Simulation summary

magnesium zinc oxide MgZnO$_{2}$ (No. 156) by r2SCAN (remark: signs depend on the cell's orientation) => d$_{33}$ (SHG) 6.90 pm/V, d$_{31}$ (SHG) -2.50 pm/V, d$_{22}$ (SHG) 1.64 pm/V
chalcopyrite CaGeN$_{2}$ by r2SCAN (remark: signs depend on the cell's orientation) => d$_{14}$ (SHG) 8.21 pm/V